{"formula": "gaseous GeMe2(NC4H8)", "case": "name: dimethyl(pyrrolidino)germanium", "xc": "ωB97M-V//ωB97X-D3(BJ)", "remark": "not checked against measurements", "adiabatic ionisation energy [eV]": 5.56}
{"formula": "gaseous CH2FI", "case": "name: fluoroiodomethane", "xc": "r2SCAN-D4//ωB97X-D3(BJ)", "adiabatic ionisation energy [eV]": 9.59}
{"formula": "gaseous CF3CCHF", "xc": "ωB97M-V//ωB97X-D3(BJ)", "remark": "not checked against measurements", "adiabatic ionization energy (rearranged cation) [eV]": 7.65}
{"formula": "gaseous AlCl2(NEtMe)", "case": "name: dichloro(ethylmethylamido)aluminium", "xc": "ωB97M-V//ωB97X-D3(BJ)", "remark": "not checked against measurements", "adiabatic ionisation energy [eV]": 8.27, "EA (adiabatic) [eV]": 0.60, "first VDE of the corresponding monoanion [eV]": 1.72}
{"formula": "gaseous RuMe", "case": "name: methylruthenium", "xc": "PBE0-D3(BJ)//ωB97X-D3(BJ)", "remark": "not checked against measurements; a ground state's spin is unsure", "adiabatic ionisation energy [eV]": 7.46}
{"formula": "gaseous Fe(NO)2", "case": "name: dinitrosyliron", "xc": "r2SCAN-D4//ωB97X-D3(BJ)", "remark": "not checked against measurements", "adiabatic ionisation energy [eV]": 7.47, "EA (vertical) [eV]": 1.66}
{"formula": "gaseous ZrF3(OMe2)", "case": "name: (dimethyl ether)trifluorozirconium", "xc": "ωB97M-V//ωB97X-D3(BJ)", "remark": "not checked against measurements", "adiabatic ionisation energy [eV]": 5.73}
{"formula": "gaseous BMe2(NHtBu)", "case": "name: (tert-butylamino)dimethylborane", "xc": "PBE0-D3(BJ)//ωB97X-D3(BJ)", "remark": "not checked against measurements", "adiabatic ionisation energy [eV]": 8.39}
{"formula": "gaseous SiFClI", "case": "name: chlorofluoroiodosilyl radical", "xc": "B2GP-PLYP-D3(BJ)//ωB97X-D3(BJ)", "adiabatic ionisation energy [eV]": 7.78}
{"formula": "gaseous SiFClBr", "case": "name: bromochlorofluorosilyl radical", "xc": "r2SCAN-D4//ωB97X-D3(BJ)", "adiabatic ionisation energy [eV]": 8.15}
{"formula": "gaseous Se(OH)(OiPr)", "case": "name: hydroxo(isopropoxo)selenium", "xc": "PBE0-D3(BJ)//ωB97X-D3(BJ)", "remark": "not checked against measurements; the ion is at best metastable", "adiabatic ionisation energy [eV]": 8.10}
{"formula": "gaseous Co(acac)2", "case": "name: bis(acetylacetonato)cobalt", "xc": "ωB97M-V//ωB97X-D3(BJ)", "remark": "not checked against measurements", "adiabatic ionisation energy [eV]": 7.75}